SCAN run on Sn₂Si₃C₂Ge₃ (#160) finished: calculated band gap = 0.00 eV
r2SCAN run on GeSc₂Se₂Te₂, isolated sheet (remark: doubtful) finished: ionization potential (IP) = 5.41 eV
PBE+D3 run on BaCaF₂Br₂ (#160) finished: formation energy per atom = -3.29 eV per atom
r2SCAN+D3(BJ)-ATM run on K₂TaNbO₆ (potassium tantalum niobium oxide) (#225) finished: formation energy per atom = -2.88 eV per atom